Computed values

* sodium silver selenide (NaAgSe) in Pca2<sub>1</sub>: HSE06 hybrid DFT calculated least direct gap 1.44 eV
* SrCaTl14 in P4/mmm: r2SCAN meta-GGA volume 30 Å³ per atom
* Ba<sub>2</sub>LuO<sub>6</sub>Sb in Fm-3m: r2SCAN meta-GGA formation energy -3.0 eV per atom
* BeF<sub>6</sub>Si in R-3: r²SCAN+rVV10 formation energy -3.4 eV per atom